| Compound | Symmetry | Case | Functional | Remark | Result | measured |
|---|---|---|---|---|---|---|
| GaLa$_{2}$O$_{6}$Sc | Fm$\bar{3}$m, no. 225 | - | r²SCAN | - | theoretical density 6.505 g/cm^3; mean NN distance 2.119 Å; a 7.930 Å; ⟨d$_{NN}$⟩ (Ga site, 6-fold coordination) 1.936 Å | - |
| AuInMnZr | P4mm, no. 99 | - | GGA-PBE | - | theoretical density 9.900 g/cm^3; mean NN distance 2.888 Å; a 3.467 Å; unit-cell parameter c 6.389 Å; ⟨d$_{NN}$⟩ (Mn site, 9-fold coordination) 2.908 Å | - |
| CdHgMg$_{2}$Se$_{4}$ | Pmm2, no. 25 | - | GGA-PBE | - | lowest zone-center optical phonon frequency (negative if imaginary) 28.14 cm⁻¹ | - |
| Sn2GeSiS8 | Pmmm | - | SevenNet-0 (machine-learned potential) | doubtful: it relaxed to a cell whose proportions differ from the given one's by over 8% | formation energy from the elements -0.15 eV per atom | - |
| AlAsGaSb | P3m1, no. 156 | under an applied pressure of 1 GPa | MACE-MPA-0 (machine-learned potential) | - | mean atomic volume 26.1 A^3/atom | - |
| Li$_{2}$NbO$_{6}$Ta | C2, no. 5 | -1% strain applied along the [010] axis | GLLB-SC | - | theoretical lowest direct bandgap 6.430 eV | - |
| BrCdFeP | - | isolated sheet | rSCAN | not the ground state | magnetization M 0.80 μ_B/atom | - |
| ClNa$_{3}$O | Pm$\bar{3}$m, no. 221 | (001)-plane biaxial strain: +1% | DFT-LDA | without LO-TO splitting | highest phonon wavenumber at q = 0 (without LO–TO splitting) 457 cm⁻¹ | - |
| ScBN2 | P3m1 | - | MACE-MPA-0 (machine-learned potential) | without LO-TO splitting | highest phonon wavenumber at q = 0 (without LO–TO splitting) 1176 cm⁻¹ | - |
| Co$_{2}$Cu$_{2}$IrPt | P3m1, no. 156 | - | AM05 | - | magnetization M 0.65 μ_B/atom | - |
| BiGeSbSe$_{4}$ | - | isolated sheet | HSE06@PBE | doubtful | EA 4.72 eV | - |
| Hf$_{2}$NiSi$_{4}$Ta | Pm, no. 6 | - | MACE-MPA-0 (machine-learned potential) | - | formation energy from the elements -0.54 eV per atom | - |
| GeMgN$_{4}$SiSn | Cm, no. 8 | (001)-plane biaxial strain: +2%, cell clamped out of plane | DFT-LDA | - | effective mass of electrons 0.55 mₑ | - |
| Al$_{3}$As$_{5}$Ga$_{2}$ | C2, no. 5 | - | PET-OMat-S (machine-learned potential) | - | mean atomic volume 23.6 A^3/atom | - |
| Ge2BiScS5 | P3m1 | - | DFT-LDA | - | theoretical VBM–CBM gap 0.81 eV | - |
| SiS2-type BeI$_{2}$ | - | - | rev-vdW-DF2 | - | lowest zone-center optical phonon frequency (negative if imaginary) 43.55 cm⁻¹ | - |
| CLi$_{2}$O$_{7}$SiSn | P2$_{1}$/m, no. 11 | - | SevenNet-0 (machine-learned potential) | - | formation energy from the elements -2.02 eV per atom | - |
| trigonal Cd4SSeTe2 | P3m1 | uniaxial strain ε = -2% along [0001] | MACE-MPA-0 (machine-learned potential) | - | mean atomic volume 32.2 A^3/atom | - |
| LiAlCl4 | #112 | - | GGA-PBE | - | formation energy from the elements -1.74 eV per atom | - |
| h-BN | P6$_{3}$/mmc, no. 194 | - | DFT-LDA | - | theoretical VBM–CBM gap 3.41 eV | band gap = 6.4 eV (hexagonal, approximate) |
| Ge$_{2}$Si$_{2}$TiV | C2, no. 5 | - | GGA-PBEsol | - | mean atomic volume 14.0 A^3/atom | - |
| N$_{2}$NbV | P3m1, no. 156 | under an applied pressure of 3 GPa | r²SCAN | - | mean atomic volume 11.8 A^3/atom | - |
| L12 Pd$_{3}$Pt | Pm$\bar{3}$m, no. 221 | cell parameters taken from MnPd$_{3}$ | GGA-PBEsol | - | D(E) averaged from about 0.2 eV below to about 0.2 eV above E$_{F}$ 1.824 states/eV per atom; mean Fermi speed 2.904 10⁵ m/s | - |
| C$_{4}$GePb$_{2}$Si$_{3}$ | P3m1, no. 156 | - | LAK | doubtful: it includes the strain energy of another functional's geometry | formation energy from the elements 0.40 eV per atom | - |
| CaO$_{24}$Sr$_{7}$Ti$_{8}$ | Pm$\bar{3}$m, no. 221 | (111)-plane biaxial strain: +1% | GGA-PBE | - | theoretical VBM–CBM gap 1.74 eV | - |
| ClCu$_{3}$S$_{3}$Te | R3m, no. 160 | (10$\bar{1}$0)-plane biaxial strain: -1.6% | r2SCAN0 | - | theoretical VBM–CBM gap 2.57 eV | - |
| AlCuTe$_{2}$ | Amm2, no. 38 | - | PBE+D3(BJ) | doubtful | unit-cell parameter c 13.65 Å | - |
| VOF3 | P-421m | - | PBE+D3(BJ) | - | theoretical density 3.017 g/cm^3; mean NN distance 1.728 Å; a 8.162 Å; unit-cell parameter c 4.096 Å; shortest V nearest-neighbor distance 1.593 Å | VOF3 (phase not stated): density = 2.459 g/cm³ (293 K, pycnometry) |
| N$_{2}$RuTa | P$\bar{6}$, no. 174 | under an applied pressure of 1.5 GPa | GGA-PBE | - | D(E) averaged from about 0.4 eV below to about 0.4 eV above E$_{F}$ 0.650 states/eV per atom | - |
| HfSi$_{8}$Ti$_{7}$ | Pmmm, no. 47 | +0.8% strain applied along the [010] axis | GGA-PBEsol | - | largest Si–ligand distance in the first coordination shell 2.930 Å; average transverse strain -0.318 % | - |
| BaHf$_{2}$O$_{6}$Pb | P4/mmm, no. 123 | under an applied pressure of 5 GPa | DFT-LDA | doubtful | effective mass of electrons 0.82 mₑ | - |
| AlN$_{2}$Sc | P3m1, no. 156 | cell parameters taken from GaAlN$_{2}$ | HSE | - | theoretical lowest direct bandgap 4.347 eV | - |